[r²SCAN with HSE06's shift] Si19.8Y10.3Ba9.5O51.9N8.5 glass (remark: a learned potential made the glass): computed Tauc gap = 5.27 eV, n at 633 nm = 1.775
[r²SCAN with HSE06's shift] Hf22.6Nb9.2O68.2 glass (remark: a learned potential made the glass): computed Tauc gap = 4.25 eV, n at 633 nm = 2.181